Simulation summary

1. adsorbate-free Pt(111), C atom (in CO; bonded to O, and to 3 Pt of the surface) of the adsorbed product of the step Mo(CO)6 → Mo(CO)5* + CO*, θ = 0.94 nm⁻²: PBEsol ΔSCF on r²SCAN+rVV10 geometries (remark: its lab check passed, but had no case like this; the program warned about the relaxation's electronic state; the product may have lower forms) core-level C 1s binding energy (from the Fermi level, calibrated to one measured line) 285.85 eV
2. (0001) face of beta-Si3N4 bearing 6.0 NH2 and 6.0 NH species per square nanometre, C atom (bonded to 3 H and C; one of 3 alike) of intact adsorbed AlEt3, θ = 0.67 nm⁻²: r²SCAN ΔSCF on r²SCAN+rVV10 geometries (remark: its lab check passed, but had no case like this) core-level C 1s binding energy (from the vacuum level of the adsorbate-free surface, calibrated to one measured line) 288.28 eV